{"formula": "N3≡Ga• dangling bond near the SiO2/GaN polar-face interfaces", "case": "0.7 Å into the GaN from interface 1, the Ga face, (0001), of GaN against SiO2, total charge 0, reaction: Ga• + NH3 → Ga-NH2 + H", "xc": "LC-ωPBE + transition-state theory with a kT/h prefactor", "remark": "one path at one site in one model; the dangling bond's spin starts on another atom; the released atom ends up bonded, not free; only one step of a longer route, starting from an intermediate; not checked against measurements", "common logarithm of the forward rate coefficient in s⁻¹, with zero-point correction, at 125 °C": -3.8, "common logarithm of the forward rate coefficient in s⁻¹, with zero-point correction, at 400 °C": 3.3, "log10 of the ZPE-corrected reverse rate constant in s⁻¹ at 125 °C": 8.8, "log10 of the ZPE-corrected reverse rate constant in s⁻¹ at 400 °C": 10.7}